Computed values

## gaseous PClBr2, name: dibromochlorophosphine
binary-encounter-Bethe (BEB) theory on G0W0 levels//ωB97X-D3(BJ) results
remark: not checked against measurements
electron energy at the peak of the ionization cross section: 62 eV

## (allyl)(cyclopentadienyl)palladium adsorbed on bare Cu(111), coverage 1.14 per nm², intact
rev-vdW-DF2 results
remark: partly dissociated, with a bond stretched by over 18%
shortest bond from adsorbate Pd to surface Cu: 2.49 Å

## Hf diffusion along the Σ5 (210)[001] symmetric tilt grain boundary in fcc Rh
GGA-PBEsol results
remark: the same calculation in r2SCAN missed its lab check; may depend on the cell's width
migration barrier of the pair of substitutional Hf and a vacancy on Rh sites (along [001]): 2.15 eV
migration barrier of the Hf interstitial or interstitialcy (along [1-20]): 2.26 eV

## non-crystalline Al2O3 layer over a non-crystalline InGaZn4O7 underlayer, O atom (bonded to 1 W at 1.81 Å and 1 Zn at 1.98 Å with an angle of 145°; bonded to the added W; 1.4 Å into the amorphous InGaZn4O7 from the interface) at W on Zn's site with added H (charge +5; 1.9 Å into the amorphous InGaZn4O7 from the interface) in a stack
PBEsol ΔSCF on HSE06 geometries results
remark: atoms' shifts narrowly missed their lab check; one small model of the interface; includes a wider rearrangement of the stack; an unsure alignment
core-level O 1s binding-energy shift (relative to the same atom without the defect): 1.36 eV
initial-state part of the O 1s shift (relative to the same atom without the defect): 1.50 eV
final-state (screening) part of the O 1s shift (relative to the same atom without the defect): -0.14 eV